Simulation summary

Calculations on the gas-phase reaction Ru(C2H5)Cp(CO)2 + SiF(OH)(OSiH3)2 → Ru(OSiF(OSiH3)2)Cp(CO)2 + C2H6 (second reactant: a molecular model of a silanol beside a fluoride; surface modeled: silica) with r2SCAN-D4//ωB97X-D3(BJ) (remark: not checked against measurements; one step's saddle wasn't found in DFT) yield an enthalpy of the singlet transition state for step 1 of 2 relative to the separated reactants at 298 K of 111.7 kJ mol⁻¹.
Calculations on the insertion VOCl3(g) + SiCl2(g) → VO(SiCl3)Cl2(g) with r2SCAN-D4//ωB97X-D3(BJ) (remark: the same calculation in ωB97M-V missed its lab check on activation energies; part of the path wasn't followed, so the barrier may be higher) yield a ΔH‡(298 K) from separated reactants on the singlet surface of -6.2 kJ mol⁻¹.
Calculations on the gas-phase ligand exchange TaCp(CO)4 + AlCl3 → TaCl(CO)4 + AlCpCl2 with ωB97M-V//ωB97X-D3(BJ) (remark: not checked against measurements) yield an enthalpy of the singlet transition state for step 1 of 2 relative to the separated reactants at 298 K of 63.6 kJ mol⁻¹.
Calculations on the gas-phase protolysis Ta(NH2)Br4 + NH3 → Ta(NH2)2Br3 + HBr with r2SCAN-D4//ωB97X-D3(BJ) (remark: the same calculation in ωB97M-V missed its lab check on activation energies) yield an enthalpy of the singlet transition state for step 1 of 2 relative to the separated reactants at 298 K of 18.0 kJ mol⁻¹.
With r2SCAN-D4//ωB97X-D3(BJ), we obtain for the gas-phase oxidative addition RhCl(CO) + Cl2 → RhCl3(CO) (remark: the same calculation in ωB97M-V missed its lab check on activation energies; DFT didn't confirm the whole path; spin-contaminated; a lower saddle may exist; part of the path wasn't followed, so the barrier may be higher) a ΔH‡(298 K) from separated reactants on the singlet surface of -112.0 kJ mol⁻¹.
With ωB97M-V//ωB97X-D3(BJ), we obtain for the homogeneous gas reaction CrO2Cl2 + NH3 → Cr(NH2O)(OH)Cl2 (addition route) (remark: not checked against measurements; spin-contaminated; part of the path wasn't followed, so the barrier may be higher; one step's saddle wasn't found in DFT) an enthalpy of the singlet transition state for step 1 of 2 relative to the separated reactants at 298 K of 76.9 kJ mol⁻¹.
With r2SCAN-D4//ωB97X-D3(BJ), we obtain for the gas-phase ligand exchange Ni(CH2CHCH2)Cp + SiF4 → NiCpF + SiF3CH2CHCH2 (remark: not checked against measurements) a relative enthalpy of the triplet transition state for step 1 of 2 at 298 K (separated reactants = 0) of 123.1 kJ mol⁻¹.
With PW6B95-D3(BJ)//ωB97X-D3(BJ), we obtain for the exchange reaction Co(CH2CHCH2)(CO)3(g) + SiCl4(g) → CoCl(CO)3(g) + SiCl3CH2CHCH2(g) (remark: not checked against measurements) a relative enthalpy of the triplet transition state for step 1 of 2 at 298 K (separated reactants = 0) of 125.1 kJ mol⁻¹.